We ran PBEsol on Hf₂GeSiO₈ (#115) (biaxial ε∥ = +0.5%, (001) plane) and found that its effective mass of electrons is 0.58 m_e.
When La₂MgBaO₅ (#71) is calculated with PBEsol+D3, the effective mass of electrons is 0.82 m_e.
When Ga4AlBP4Sb2 (Cm) (on the lattice of Ga4AlBAs4Sb2) is calculated with r2SCAN+SOC, the effective mass of electrons is 0.10 m_e.
We ran LDA on BaAlGeH (P3m1) (+1% uniaxial strain along [0001]) and found that its effective mass of electrons is 0.25 m_e.
When Ba2BiSbO6 (R-3) is calculated with r2SCAN, the effective mass of electrons is 0.36 m_e.
When CrLiRb₂H₆ (#164) is calculated with PBEsol, the effective mass of electrons is 1.44 m_e.
We ran rVV10 on C₈H₇IO₂Ru (#2) and found that its effective mass of electrons is 1.90 m_e.
We ran SCAN+rVV10 on MoW3S7Te (P3m1) and found that its effective mass of electrons is 0.39 m_e.
When C5H7N11O6 (P-1) (at 2 GPa) is calculated with r2SCAN+D3(BJ) (remark: doubtful), the effective mass of electrons is 5.33 m_e.
We ran r2SCAN on TiCsSe₂ (#15) (under biaxial strain of -3% in the (100) plane, other dimensions fixed) (remark: doubtful) and found that its effective mass of electrons is 1.97 m_e.
When C₁₆H₈F₆O₆S₂ (#2) (at p = 0.5 GPa) is calculated with r2SCAN+D3(BJ) (remark: doubtful), the effective mass of electrons is 2.47 m_e.
We ran r2SCAN-L on AlAu₂BSe₄ (#82) and found that its effective mass of electrons is 0.09 m_e.
When MgCd₅S₅Se (#8) is calculated with PBEsol, the effective mass of electrons is 0.14 m_e.
We ran PBEsol on CaHfN2 (P4/nmm) (remark: doubtful) and found that its effective mass of electrons is 0.32 m_e.
When β-tridymite SiO₂ (#194) (sheared by +3.6% between the [11̄00] and [0001] axes) is calculated with PBEsol, the effective mass of electrons is 0.58 m_e. Measurements on SiO2 (amorphous) find an electron mass of 0.5 m_e (film, tunnelling effective mass, thermally grown thin oxide, Fowler-Nordheim tunnelling).
When AlKSiO₄ (#82) is calculated with PBEsol, the effective mass of electrons is 0.50 m_e.